Crystal, Space group, Functional, Remark, Formation energy [eV per atom]
intermetallic YTa2Rh3, "P4/mmm, No. 123", PET-OMat-S (machine-learned potential), -, -0.49
intermetallic Ag3IrAu2, "P4/mmm, No. 123", PET-OMAD-S (machine-learned potential), -, 0.17
Zn2GeSiSb4, "I-4, No. 82", optB88-vdW, -, 0.02
GaInPSb, "R3m, No. 160", HSE06, -, -0.23
intermetallic Pt5Al, "Cmmm, No. 65", GAM, -, -0.40
In2AlPSb2, I-4m2, r2SCAN, -, -0.26
intermetallic YPd2CuGa2, "P-3m1, No. 164", HSE06, doubtful: it includes the strain energy of another functional's geometry, -0.77
Mg2CdZnSe3S, Cm, vdW-DF-C09, -, -0.99